{"formula": "otherwise hydrogen-passivated GaN(0001) with an in-plane strain of +1.5%", "case": "reaction CH3* + H* → CH4(g) (recombinative desorption) at two neighbouring top atoms (Ga-CH3 and Ga-H), H on three top atoms in four, 1.08 nm² cell", "xc": "r2SCAN+rVV10", "TS distance between the C and H atoms that become bonded [Å]": 1.36, "TS bond length of the Ga–C bond that is cleaved [Å]": 2.18, "TS bond length of the Ga–H bond that is cleaved [Å]": 1.95, "lower bound on the imaginary frequency of the transition state [cm-1]": 1111}
{"formula": "2×1-reconstructed Si(001) with all other surface sites terminated by Cl", "case": "reaction CH3* + H* → CH4(g) (recombinative desorption) at the two atoms of one dimer (Si-CH3 and Si-H), 2.36 nm² cell", "xc": "r2SCAN+rVV10", "remark": "the reference surface relaxed to a lower form", "saddle-point distance R(C···H) of the bond formed in the reaction [Å]": 1.38, "TS bond length of the scissile Si-C bond [Å]": 2.10, "TS bond length of the scissile Si-H bond [Å]": 1.99, "lower bound on the imaginary frequency of the transition state [cm-1]": 1202}
{"formula": "clean Cu(111)", "case": "reaction HfCp2Me2 → C12H15Hf* + H* (by C-H scission; HfCp2Me2 = bis(cyclopentadienyl)dimethylhafnium), 0.88 nm² cell", "xc": "r2SCAN+rVV10", "dTS(C–H) of the bond cleaved in the reaction [Å]": 1.70, "lower bound on the imaginary frequency of the transition state [cm-1]": 990}
{"formula": "clean Ru(0001)", "case": "reaction PhNMe2 → C8H10N* + H* (by C-H scission; PhNMe2 = N,N-dimethylaniline), 1.01 nm² cell", "xc": "r2SCAN+rVV10", "dTS(C–H) of the bond cleaved in the reaction [Å]": 1.44, "lower bound on the imaginary frequency of the transition state [cm-1]": 930, "ΔE_ZPE of the transition state with respect to the isolated reactants [eV]": -0.20}